Calculated properties

Within HSE06, Cu2AsSe2S (Cmc21) is found to have a computed band gap of 0.00 eV. Within r2SCAN, Nb3Te4 (C2/m) is found to have a computed band gap of 0.00 eV. When Nb3Te4 (Nb3Te4 type, P63/m) is measured, the band gap is 0 eV (a metal, no gap). Within r2SCAN+rVV10, CsScGeSe₃ (P2₁/m, No. 11) is found to have a computed band gap of 1.21 eV. Within HSE06, SnN₂F₂ (Cm, No. 8) is found to have a computed band gap of 4.09 eV. SrAl₂Sb₂ (R-3m, No. 166) was studied in HSE06, where its computed band gap equals 0.32 eV. BaPdP (P21/c) was studied in HSE06, where its computed band gap equals 0.50 eV. Y₂CoCrO₆ (P2₁/c, No. 14) was studied in HSE06, where its computed band gap equals 3.26 eV. Within r2SCAN, Mg₂MnSc₃S₈ (C2/m, No. 12) is found to have a computed band gap of 0.24 eV. Within HSE06, NaP₅ (Pnma, No. 62) is found to have a computed band gap of 2.06 eV. Li₂TlPS₄ (I-42m, No. 121) was studied in HSE06, where its computed band gap equals 2.91 eV. Mg₆MnO₈ (Fm-3m, No. 225) was studied in HSE06, where its computed band gap equals 4.52 eV. Within r2SCAN, Mg4In5Bi2 (P-1) is found to have a computed band gap of 0.00 eV. Within r2SCAN+rVV10, Cs₂OsO₄ (Cmcm, No. 63) is found to have a computed band gap of 1.35 eV. LaYPd₂As₂ (P-3m1, No. 164) was studied in HSE06, where its computed band gap equals 0.00 eV. BaPdIO₆ (C2, No. 5) was studied in HSE06, where its computed band gap equals 2.36 eV. InAsS₃ (Cmc2₁, No. 36) was studied in HSE06, where its computed band gap equals 1.50 eV. Na₂Cu(C₅O₅)₂·6H₂O (P-1, No. 2) was studied in HSE06, where its computed band gap equals 2.63 eV. Within HSE06, Ba₃Ge₆O₉N₄ (P3, No. 143) is found to have a computed band gap of 4.76 eV. Within r2SCAN, Sc₆ZnAs₂ (P-62m, No. 189) is found to have a computed band gap of 0.00 eV. K₃NaCe₂S₆ (C2/m, No. 12) was studied in HSE06, where its computed band gap equals 2.50 eV. CaLaN (P3m1, No. 156) was studied in HSE06, where its computed band gap equals 0.00 eV. ZnMn₃O(PO₄)₃ (P2₁/m, No. 11) was studied in HSE06, where its computed band gap equals 2.44 eV. Within GW (G₀W₀@r2SCAN), Ca₅Si₂N₆ (C2/m, No. 12) is found to have a computed band gap of 4.22 eV. Within HSE06, Bi₂₅O₃₈ (P1, No. 1) is found to have a computed band gap of 1.59 eV.